Simulation summary

r2SCAN predicts that an additional N atom in a-Ti42Si8N50 (averaged over cells, excluding ZPE) (remark: not checked against measurements; the glass itself settled at a site, which makes this unsure; a most stable site has a host atom moved to another place, and a lower one may have been missed; a learned potential made the glass) has an E_sol (most stable site, per atom, vs. N2 gas) of -2.34 eV.